Computed values

Zr₂PdPtSn₂ in P-4m2 by r²SCAN -> volume 22 Å³ per atom
GaAlGe2Si4Te2 in R3m by r²SCAN+rVV10 -> volume 25 Å³ per atom